First-principles data

one additional H atom incorporated in an amorphous WSi₂ matrix, in one simulation cell, at the highest saddle point of the most favorable long-range diffusion path, 1.81, 1.82 and 1.86 Å from neighboring W atoms by r²SCAN (remark: a learned potential made the glass) → imaginary vibrational frequency of H in the fixed host (lowest of three modes) 379 cm⁻¹, median of the three hydrogen vibration frequencies in the frozen-host approximation 1491 1/cm, ω_max of the three H vibrational modes in the frozen-host approximation 1699 1/cm
one additional H atom incorporated in an amorphous Cu₅₀Zr₅₀ matrix, in one cell, at the highest saddle of the easiest endless path, with nearby atoms Cu 1.72, Zr 2.03, Zr 2.05, Zr 2.53 Å away by r²SCAN (remark: a learned potential made the glass) → imaginary vibrational frequency of H in the fixed host (lowest of three modes) 540 cm⁻¹, median of the three hydrogen vibration frequencies in the frozen-host approximation 844 1/cm, ω_max of the three H vibrational modes in the frozen-host approximation 1541 1/cm